DFT results

InAu2Ag in F-43m | PBE (remark: doubtful: it includes the strain energy of another functional's geometry) | formation energy: -0.07 eV per atom
KCsTeCl6 in F-43m, +4.5% biaxial strain in the (111) plane, other dimensions held | r²SCAN+D3(BJ) | computed smallest direct gap: 3.099 eV
InBN2 in P3m1 | PET-OMAD-S (machine-learned potential) | volume: 10.5 Å³ per atom
Ni2CaAs2 in I4/mmm | PBEsol | volume: 16.0 Å³ per atom
Cd2Be2Se3Te in Pmm2 | GLLB-SC | mean electron effective mass: 0.16 electron masses
hexagonal close-packed nickel, +3% biaxial strain in the (0001) plane, other dimensions held | PBE | density of states within about 0.2 eV of the Fermi level: 2.127 states/eV per atom | spin polarisation near the Fermi level: -83.92 % | largest spin moment on one atom: 0.703 μB [lab value: unstrained Ni (fcc, Fm-3m): ordered moment = 0.6 μB (for Ni, 0 K, neutron diffraction)]
In4PN3 in P-43m | PBEsol | formation energy: 0.06 eV per atom
MoNbS4 in P-6m2 | LDA | formation energy: -1.34 eV per atom
NbTaV2O8 in C2/m | PBE | lattice constant a: 9.442 Å | lattice constant b: 6.042 Å | lattice constant c: 4.720 Å | density: 6.213 g/cm³ | mean distance to the nearest neighbour: 2.002 Å | β of the conventional cell: 90.98 °
AlGaCu2Se4 in I-4 | LDA (remark: doubtful: it includes the strain energy of another functional's geometry) | formation energy: -0.52 eV per atom
SnHfSr2O6 in Fm-3m | PBEsol | formation energy: -2.91 eV per atom
RbCsF2 in P4/mmm | PBE+D3 | volume: 25.5 Å³ per atom
SnTi2PbSe6 in P4/mmm | LAK (remark: doubtful: it includes the strain energy of another functional's geometry) | formation energy: -0.51 eV per atom
C54 titanium disilicide in Fddd, +3% uniaxial strain along [001], other dimensions held | vdW-DF-C09 | density of states within about 0.2 eV of the Fermi level: 0.394 states/eV per atom
Co2Zr2PSb in R3m | RPBE | computed smallest direct gap: 1.066 eV
W2Se3Te in P-3m1, +1.8% shear strain between [1-100] and [11-20] | rVV10 | mean distance to the nearest neighbour: 2.603 Å | shortest distance from Se to its first shell of neighbours: 2.572 Å | longest distance from Se to its first shell of neighbours: 2.593 Å
copper indium selenide in P63/mmc | r²SCAN+D4 | mean electron effective mass: 0.15 electron masses [lab value: CuInSe2 (I-42d): electron mass = 0.09 m_e (n-type)]
B20 ruthenium monosilicide | MACE-MPA-0 (machine-learned potential) | volume: 13.2 Å³ per atom
BaNiInF7 in C2/c | PBE+U | volume: 14.6 Å³ per atom
Pb2Mg2SeTe3 in Fmm2 | PET-OMAD-S (machine-learned potential) | volume: 37.5 Å³ per atom
GaInP2 in P3m1, +0.8% biaxial strain in the (0001) plane | GFN1-xTB (tight binding) | volume: 24.4 Å³ per atom
SnGaCo2 in P4/mmm, at 9 GPa | PBE | lattice constant a: 2.979 Å | lattice constant c: 5.930 Å | density: 9.667 g/cm³ | mean distance to the nearest neighbour: 2.547 Å | shortest distance from Sn to its first shell of neighbours: 2.637 Å | longest distance from Sn to its first shell of neighbours: 2.979 Å
ZnCdMg2O4 in P3m1, P3m1 order with 30% unlike pairs | PBEsol | density: 4.673 g/cm³ | mean distance to the nearest neighbour: 1.993 Å | lattice constant a: 3.323 Å | lattice constant c: 21.58 Å
HfSnO4 in Cmmm | WC | computed smallest direct gap: 1.914 eV